Within r2SCAN, BiPt2O6 (space group P-31m) is found to have a Bi 6s partial density of states at the Fermi level per eV per Bi atom of 0.12, a Bi 6p partial density of states at the Fermi level per eV per Bi atom of 0.033, a Pt 5d partial density of states at the Fermi level per eV per Pt atom of 0.32 and an O 2p partial density of states at the Fermi level per eV per O atom of 0.20.
Within r2SCAN, Rh₃Cu (space group C2/m) is found to have a Rh 4d partial density of states at the Fermi level per eV per Rh atom of 1.02 and a Cu 3d partial density of states at the Fermi level per eV per Cu atom of 0.36.
FeNbSe₃ (space group P2₁/m) was studied in r2SCAN+rVV10, where its Fe 3d partial density of states at the Fermi level per eV per Fe atom equals 0.22, its Nb 4d partial density of states at the Fermi level per eV per Nb atom equals 0.20 and its Se 4p partial density of states at the Fermi level per eV per Se atom equals 0.097.
Within r2SCAN, Ti₂Nb₂Mo₃ (space group C2/m) is found to have a Ti 3d partial density of states at the Fermi level per eV per Ti atom of 1.00, a Nb 4d partial density of states at the Fermi level per eV per Nb atom of 0.78 and a Mo 4d partial density of states at the Fermi level per eV per Mo atom of 0.70.
CaLaPd₈B₂ (space group P6/mmm) was studied in r2SCAN, where its Ca 3d partial density of states at the Fermi level per eV per Ca atom equals 0.21, its La 5d partial density of states at the Fermi level per eV per La atom equals 0.33, its La 4f partial density of states at the Fermi level per eV per La atom equals 0.041, its Pd 4d partial density of states at the Fermi level per eV per Pd atom equals 0.18 and its B 2p partial density of states at the Fermi level per eV per B atom equals 0.30.
Within r2SCAN, Mg5Pd2Sn4 (space group Pbam) is found to have a Pd 4d partial density of states at the Fermi level per eV per Pd atom of 0.11, a Sn 5s partial density of states at the Fermi level per eV per Sn atom of 0.061 and a Sn 5p partial density of states at the Fermi level per eV per Sn atom of 0.44.
Within r2SCAN, LaRuGeN (space group P4/nmm) is found to have a La 5d partial density of states at the Fermi level per eV per La atom of 0.23, a La 4f partial density of states at the Fermi level per eV per La atom of 0.040, a Ru 4d partial density of states at the Fermi level per eV per Ru atom of 0.82, a Ge 4s partial density of states at the Fermi level per eV per Ge atom of 0.022, a Ge 4p partial density of states at the Fermi level per eV per Ge atom of 0.085 and a N 2p partial density of states at the Fermi level per eV per N atom of 0.051.
Within r2SCAN, ZrCuZn (space group Immm) is found to have a Zr 4d partial density of states at the Fermi level per eV per Zr atom of 0.96, a Cu 3d partial density of states at the Fermi level per eV per Cu atom of 0.12 and a Zn 3d partial density of states at the Fermi level per eV per Zn atom of 0.015.
Within r2SCAN+rVV10, BaMnSe3 (space group P21/m) is found to have a Ba 5d partial density of states at the Fermi level per eV per Ba atom of 0.058, a Mn 3d partial density of states at the Fermi level per eV per Mn atom of 0.24 and a Se 4p partial density of states at the Fermi level per eV per Se atom of 0.38.
Within r2SCAN, Sc₂MgHf (space group P4/mmm) is found to have a Sc 3d partial density of states at the Fermi level per eV per Sc atom of 1.01 and a Hf 5d partial density of states at the Fermi level per eV per Hf atom of 0.89.
Within r2SCAN, HfMn₂ (space group P6₃/mmc) is found to have a Hf 5d partial density of states at the Fermi level per eV per Hf atom of 0.47 and a Mn 3d partial density of states at the Fermi level per eV per Mn atom of 0.34.
Ni₅Cu₂Zn₅ (space group C2/m) was studied in r2SCAN, where its Ni 3d partial density of states at the Fermi level per eV per Ni atom equals 0.58, its Cu 3d partial density of states at the Fermi level per eV per Cu atom equals 0.093 and its Zn 3d partial density of states at the Fermi level per eV per Zn atom equals 0.010.
Within r2SCAN+rVV10, TiVTe₄ (space group C2/m) is found to have a Ti 3d partial density of states at the Fermi level per eV per Ti atom of 0.48, a V 3d partial density of states at the Fermi level per eV per V atom of 1.09, a Te 5s partial density of states at the Fermi level per eV per Te atom of 0.006 and a Te 5p partial density of states at the Fermi level per eV per Te atom of 0.27.
CoSbTe (space group P2/m) was studied in r2SCAN, where its Co 3d partial density of states at the Fermi level per eV per Co atom equals 0.28, its Sb 5s partial density of states at the Fermi level per eV per Sb atom equals 0.014, its Sb 5p partial density of states at the Fermi level per eV per Sb atom equals 0.17, its Te 5s partial density of states at the Fermi level per eV per Te atom equals 0.023 and its Te 5p partial density of states at the Fermi level per eV per Te atom equals 0.15.
Within r2SCAN, RuInSn (space group P4/nmm) is found to have a Ru 4d partial density of states at the Fermi level per eV per Ru atom of 0.41, an In 5s partial density of states at the Fermi level per eV per In atom of 0.037, an In 5p partial density of states at the Fermi level per eV per In atom of 0.19, a Sn 5s partial density of states at the Fermi level per eV per Sn atom of 0.023 and a Sn 5p partial density of states at the Fermi level per eV per Sn atom of 0.17.
Within r2SCAN, NiIrB (space group Fdd2) is found to have a Ni 3d partial density of states at the Fermi level per eV per Ni atom of 1.01, an Ir 5d partial density of states at the Fermi level per eV per Ir atom of 0.48 and a B 2p partial density of states at the Fermi level per eV per B atom of 0.088.
Within r2SCAN, HfTiPd (space group P4/mmm) is found to have a Hf 5d partial density of states at the Fermi level per eV per Hf atom of 0.58, a Ti 3d partial density of states at the Fermi level per eV per Ti atom of 0.72 and a Pd 4d partial density of states at the Fermi level per eV per Pd atom of 0.26.
Within r2SCAN, TiRh₈Sn₂ (space group Immm) is found to have a Ti 3d partial density of states at the Fermi level per eV per Ti atom of 0.29, a Rh 4d partial density of states at the Fermi level per eV per Rh atom of 0.54, a Sn 5s partial density of states at the Fermi level per eV per Sn atom of 0.028 and a Sn 5p partial density of states at the Fermi level per eV per Sn atom of 0.18.
Within r2SCAN, DyCu₄Al₈ (space group I4/mmm) is found to have a Dy 5d partial density of states at the Fermi level per eV per Dy atom of 0.57, a Cu 3d partial density of states at the Fermi level per eV per Cu atom of 0.068 and an Al 3p partial density of states at the Fermi level per eV per Al atom of 0.18.
Within r2SCAN, Y₄RuAu (space group C2/c) is found to have an Y 4d partial density of states at the Fermi level per eV per Y atom of 0.97, a Ru 4d partial density of states at the Fermi level per eV per Ru atom of 0.29 and an Au 5d partial density of states at the Fermi level per eV per Au atom of 0.083.
YMg4Rh (space group Pmma) was studied in r2SCAN, where its Y 4d partial density of states at the Fermi level per eV per Y atom equals 1.25 and its Rh 4d partial density of states at the Fermi level per eV per Rh atom equals 0.43.
Within r2SCAN, CeCuSn (space group P6₃mc) is found to have a Ce 5d partial density of states at the Fermi level per eV per Ce atom of 0.058, a Ce 4f partial density of states at the Fermi level per eV per Ce atom of 0.035, a Cu 3d partial density of states at the Fermi level per eV per Cu atom of 0.010, a Sn 5s partial density of states at the Fermi level per eV per Sn atom of 0.00 and a Sn 5p partial density of states at the Fermi level per eV per Sn atom of 0.027.
Within r2SCAN, Ca₂FeAlAsO₃ (space group P4/nmm) is found to have a Ca 3d partial density of states at the Fermi level per eV per Ca atom of 0.027, a Fe 3d partial density of states at the Fermi level per eV per Fe atom of 0.44, an Al 3p partial density of states at the Fermi level per eV per Al atom of 0.005, an As 4s partial density of states at the Fermi level per eV per As atom of 0.004, an As 4p partial density of states at the Fermi level per eV per As atom of 0.15 and an O 2p partial density of states at the Fermi level per eV per O atom of 0.005.
Within r2SCAN, La2Pd6BAs (space group R-3m) is found to have a La 5d partial density of states at the Fermi level per eV per La atom of 0.46, a La 4f partial density of states at the Fermi level per eV per La atom of 0.038, a Pd 4d partial density of states at the Fermi level per eV per Pd atom of 0.14, a B 2p partial density of states at the Fermi level per eV per B atom of 0.26, an As 4s partial density of states at the Fermi level per eV per As atom of 0.016 and an As 4p partial density of states at the Fermi level per eV per As atom of 0.30.
LaPtAl2Ge (space group I4mm) was studied in r2SCAN, where its La 5d partial density of states at the Fermi level per eV per La atom equals 0.36, its La 4f partial density of states at the Fermi level per eV per La atom equals 0.064, its Pt 5d partial density of states at the Fermi level per eV per Pt atom equals 0.11, its Al 3p partial density of states at the Fermi level per eV per Al atom equals 0.19, its Ge 4s partial density of states at the Fermi level per eV per Ge atom equals 0.013 and its Ge 4p partial density of states at the Fermi level per eV per Ge atom equals 0.15.
Ru₃Ir₅ (space group Cmmm) was studied in r2SCAN, where its Ru 4d partial density of states at the Fermi level per eV per Ru atom equals 1.13 and its Ir 5d partial density of states at the Fermi level per eV per Ir atom equals 0.76.
Within r2SCAN, LaRu2AlC (space group Cmcm) is found to have a La 5d partial density of states at the Fermi level per eV per La atom of 0.61, a La 4f partial density of states at the Fermi level per eV per La atom of 0.085, a Ru 4d partial density of states at the Fermi level per eV per Ru atom of 1.16, an Al 3p partial density of states at the Fermi level per eV per Al atom of 0.40 and a C 2p partial density of states at the Fermi level per eV per C atom of 0.23.
SrMg5Ge2 (space group Immm) was studied in r2SCAN, where its Sr 4d partial density of states at the Fermi level per eV per Sr atom equals 0.39, its Ge 4s partial density of states at the Fermi level per eV per Ge atom equals 0.036 and its Ge 4p partial density of states at the Fermi level per eV per Ge atom equals 0.33.
Within r2SCAN, La2Pt3GaGe4 (space group P-4m2) is found to have a Ge 4p partial density of states at the Fermi level per eV per Ge atom of 0.28.
NbV₃Ga₂C₂ (space group P3m1) was studied in r2SCAN, where its Nb 4d partial density of states at the Fermi level per eV per Nb atom equals 0.63, its V 3d partial density of states at the Fermi level per eV per V atom equals 1.16, its Ga 4s partial density of states at the Fermi level per eV per Ga atom equals 0.003, its Ga 4p partial density of states at the Fermi level per eV per Ga atom equals 0.15 and its C 2p partial density of states at the Fermi level per eV per C atom equals 0.054.
Within r2SCAN, Ir6InB5 (space group C2/m) is found to have an Ir 5d partial density of states at the Fermi level per eV per Ir atom of 0.45, an In 5s partial density of states at the Fermi level per eV per In atom of 0.21, an In 5p partial density of states at the Fermi level per eV per In atom of 0.15 and a B 2p partial density of states at the Fermi level per eV per B atom of 0.10.
Within r2SCAN, YZrCu2Ga2 (space group P-6m2) is found to have an Y 4d partial density of states at the Fermi level per eV per Y atom of 0.67, a Zr 4d partial density of states at the Fermi level per eV per Zr atom of 0.78, a Cu 3d partial density of states at the Fermi level per eV per Cu atom of 0.085, a Ga 4s partial density of states at the Fermi level per eV per Ga atom of 0.010 and a Ga 4p partial density of states at the Fermi level per eV per Ga atom of 0.19.